First-principles data

Formula	Theory	Remark	Result
Fd-3m TiW(110) [bcc (110)]/Cmce BaSiN₂(010) interface	r2SCAN+rVV10	this method failed a lab check: work of separation	work of separation W_sep 0.69 J m⁻²
HfC contact on Si(100)	r2SCAN with HSE06 band edges	this method failed its lab check	Schottky barrier height for electrons 0.36 eV; Schottky barrier height for holes 0.76 eV
GaN with a Ge₀.₈Al₀.₂O₁.₉ overlayer	r²SCAN	a learned potential made the glass	ρ (insulator) 3.437 g/cm³; insulator ε_∞ 2.549
4H-SiC with a Ga₀.₉Sn₀.₁O₁.₅₅ overlayer	dielectric-dependent PBE0	a learned potential made the glass	calculated E_g,ins 4.338 eV